| Compound | Symmetry | Theory | R2SCAN gap with the coupling [eV] |
|---|---|---|---|
| monoclinic C$_{16}$H$_{16}$ClNO$_{3}$S | P2$_{1}$, No. 4 | r²SCAN+SOC | 3.22 |
| trigonal Ba$_{2}$BrF$_{3}$ | P$\bar{3}$m1, No. 164 | r²SCAN+SOC | 5.95 |
| orthorhombic Na$_{2}$Ba$_{4}$Mo$_{2}$O$_{11}$ | Amm2, No. 38 | r²SCAN+SOC | 2.99 |
| BaSr2Hf2O7 | I4/mmm | r²SCAN+SOC | 4.16 |